## an O vacancy near the interface of amorphous HfO2 on monolayer WSe2, 6.3 Å into the amorphous HfO2 from interface 1, at a site bonded to 3 Hf
r²SCAN+rVV10 results
remark: one site in one model; one charge is only metastable; the glass itself may hold the carrier; a nearby site is lower; a lower state of another sort isn't counted; includes a wider rearrangement of the stack; not converged with the cell's size; a lower structure may be missing; the same calculation in HSE06 missed its lab check
ε(+2/+1) − E_VBM (monolayer WSe2): 1.76 eV
ε(+2/0) − E_VBM (monolayer WSe2): 1.82 eV